Within DFT-r2SCAN, MoNiP [P6̄2m, #189] is found to have a mass density of 8.47 g/cm³, an E_compound − E_competing phases of -43 meV atom⁻¹, a cohesive energy Ec of 5.14 eV/atom and a D(EF) of 0.79 per eV per atom. Experimentally, it has a density of 8.26 g/cm³ (ordered Fe2P (C22) type, measured density).
Within DFT-r2SCAN, Hf₂ZrC₂ [R3̄m, #166] is found to have an elastic shear modulus of 70 GPa and a Young's modulus E of 185 GPa.
alpha-Bi₄(P₂Se₆)₃ was studied in r2SCAN+rVV10, where its mass density equals 5.39 g/cm³, its E_compound − E_competing phases equals -53 meV atom⁻¹ and its cohesive energy Ec equals 3.11 eV/atom.
ScPtBi [F4̄3m, #216] was studied in DFT-HSE06, where its calculated band-gap energy equals 0.00 eV.
Na₂CdIn [F4̄3m, #216] was studied in DFT-r2SCAN, where its volume per atom equals 24.0 Å³ per atom.
BaSn₂P₂ [R3̄m, #166] was studied in r2SCAN+rVV10, where its total magnetic moment per atom equals 0.00 μ_B/atom.
Hf(CN2)2 [Pbcn] (start: HSE06) was studied in G0W0@HSE06 (with r2SCAN's spin-orbit coupling added), where its lowest direct HSE06+G0W0 bandgap with SOC equals 5.01 eV and its excess of the smallest direct quasiparticle bandgap over the fundamental one in one-shot GW from HSE06, with spin–orbit interaction equals 0.00 eV.
stannite CuZn₂GaSe₄ [I4̄2m, #121] was studied in r2SCAN+rVV10, where its κ_lat along the a axis at 300 K from the phonon Boltzmann equation in r2SCAN equals 10.01 W m⁻¹ K⁻¹, its lattice thermal conductivity along the b axis at 300 K (BTE, r2SCAN) equals 10.01 W m⁻¹ K⁻¹, its c-axis κ_lat at 300 K from first-principles Boltzmann transport (r²SCAN) equals 10.91 W m⁻¹ K⁻¹, its cutoff MFP giving half of the total lattice thermal conductivity at 300 K by the BTE with the r2SCAN meta-GGA equals 168.4 nm, its isotope-pure κph at T = 300 K, averaged over directions (BTE, r2SCAN) equals 10.50 W m⁻¹ K⁻¹ and its four-phonon contribution to the total scattering rate of heat-carrying phonons at 300 K (BTE, r2SCAN) equals 13.7 %.